Calculated properties

## β-ZrF4(-111), reaction Zr(NMe2)2* + 2 F* → Zr vacancy + ZrF2(NMe2)2(g) at a top Zr atom (originally bonded to 6 F), 1.80 nm² cell
ωB97M-V//r²SCAN+rVV10 results
remark: not checked against measurements; a state may be metastable
desorption energy (E_des) of the etch product: 3.05 eV

## Ni2Si (space group Pnma), vacancy-mediated Sb diffusion, Sb on an Ni site next to an Ni vacancy, the lowest-energy complex having Sb shifted to Si's site, axis order b < a < c, μ limits set by elemental references or spontaneous vacancies, other phases excluded
RPBE on r²SCAN geometries results
remark: the same calculation in r2SCAN missed its lab check; an upper bound; diffusion in real samples may be far faster
Q with thermal equilibrium vacancies (Ni-rich limit): 1.79 eV
Q with thermal equilibrium vacancies (Si-rich limit): 1.01 eV

## an O vacancy in amorphous In-Ga-Zn oxide (In:Ga:Zn = 1:2:1), 31 sampled sites that can trap electrons, Fermi level at the conduction band minimum
HSE06 (relaxed in HSE06) results
remark: a learned potential made the glass; not checked against measurements
sites stable in the 0 charge state, as a share of all sites: 61 %
sites stable in the +2 charge state, as a share of all sites: 39 %

## rutile (TiO2), Al–Ga complex (Al_Ti–Ga_Ti), charge -2, atom: O with 1 Ti at 1.85 Å, 1 Al at 1.89 Å and 1 Ga at 1.97 Å, 1.9 Å from the defect
r²SCAN ΔSCF results
remark: such values missed their lab check
O 1s core-electron binding energy shift (ΔCEBE) relative to the pristine lattice: 0.01 eV
O 1s BE shift due to initial-state effects, relative to the perfect lattice: -0.35 eV
final-state contribution to the O 1s core-level shift relative to the perfect crystal: 0.36 eV

## monoclinic ZrO2 (space group P21/c), Cr on Zr's site, charge -1, spin 3/2, about C1 symmetry, nucleus: Zr with 7 O at 2.05 to 2.27 Å, 3.12 Å from the atom with the most spin
r²SCAN on HSE06 geometries results
remark: not checked against measurements
e²qQ/h (⁹¹Zr): -22.9 MHz

## clean Ge(100)-p(2×2) surface with buckled dimers, etch step COF2(g) → COF (on 1 Ge) + F (on 1 Ge) (COF2 breaking its C-F bond), A_cell = 1.28 nm²
r²SCAN+rVV10 results
remark: not checked against measurements; the adsorbed state is a chemically bound adduct; the path starts from an adduct
ΔE_ads prior to reaction (< 0 when bound): -0.57 eV

## alpha-Al2O3 (space group R-3c), substitutional Rh on the Al site, charge -1, spin 1/2, about C1 symmetry, nucleus: Al with 6 O at 1.82 to 2.03 Å, 2.76 Å from the atom with the most spin
DD-PBE0 on HSE06 geometries results
remark: the isotropic part lacks core polarization
²⁷Al Fermi contact coupling A_iso: -4.65 MHz
²⁷Al dipolar hyperfine coupling b (A∥ = a_iso + 2b): 0.73 MHz

## one Ni adatom on strained Al(111) (εxx = εyy = +1.5%)
r²SCAN+rVV10 results
nearest Al neighbor distance in the transition-state geometry of the most favorable hop: 2.25 Å
elevation above the unadsorbed surface's outermost atom at the activated state of the easiest hop: 1.46 Å
Bader charge at the saddle point of the lowest-barrier hop: -1.62 e
size of the adatom's Hirshfeld spin moment at the activated state of the easiest hop: 0.00 Bohr magnetons

## Pca2₁ ZrO2 with Si on 6.25% and Ce on 6.25% of the cation sites, zero pressure, single Zr28Si2Ce2O64 SQS realization, uniform (no nucleation or domain walls) switching through the tetragonal phase
r²SCAN+rVV10 results
remark: not checked against measurements; the reversed state isn't stable
barrier to the t-phase: 4.8 meV per formula unit

## gaseous Si(NCO)3, name: tris(isocyanato)silicon
binary-encounter-Bethe (BEB) theory on Hartree-Fock orbitals with an ωB97M-V threshold results
remark: this method missed its lab check
total electron-impact ionization cross section at the peak: 13.9 Å²

## step (CH3)2NNH2* → CH3N(CH2)NH2* + H* on p-cymene-precovered Ru(0001) (0.6 p-cymene/nm²), 1.59 nm² cell, cymene: p-cymene
RPBE//rev-vdW-DF2 results
remark: any barrier to entering the layer is left out
energy of the activated complex relative to the reactant in the gas phase: 0.53 eV

## alpha-quartz SiO2, vacancy–H complex (V_Si–H_i), net moment 1 μB in the 0 state and 0 μB in the -1 state, metastable atomic configuration in the 0 and -1 states
HISS results
remark: such values missed their lab check
emission FWHM at 0 K for electron capture in charge state 0: 0.68 eV
PL band width W(0 K) for hole capture by the -1 state: 0.72 eV

## gaseous HMe-amd, name: N,N'-dimethylacetamidine
binary-encounter-Bethe (BEB) theory on G0W0 levels//ωB97X-D3(BJ) results
remark: not checked against measurements
electron energy at which the ionization cross section peaks: 75 eV

## anatase TiO2 (101) (bulk I41/amd, free-standing slab, 6 cation layers), bare 2×1 supercell of 39 Å² with 1 Mg substituting for Ti and 1 O vacancy, dopants in cation layer 2 from the surface
r²SCAN on r²SCAN+rVV10 geometries results
remark: not checked against measurements
solution energy (taking up rock-salt MgO and giving off rutile TiO2): 1.366 eV per Mg
dopant-induced shift in the vacuum-level step ΔE_vac (dopant side minus far side): -0.37 eV

## amorphous indium-zinc oxide (1:5 In:Zn), O atom (bonded to 1 In and 3 Zn at 2.01 to 2.19 Å), quenched structure 4, no defects
r2SCAN results
remark: such values missed their lab check; a learned potential made the glass
¹⁷O quadrupolar coupling constant C_Q: -4.07 MHz
ηQ: 0.26

## V2N (space group P-31m), substitutional Sb on the N site, most stable of the symmetry-inequivalent sites, chemical-potential limits from the pure elements or the onset of spontaneous vacancies, other compounds neglected
PBEsol on r²SCAN geometries results
remark: not checked against measurements
solution energy of Sb under V-rich conditions, relative to bulk Sb: 5.72 eV
solution energy of Sb under N-rich conditions, relative to bulk Sb: 9.09 eV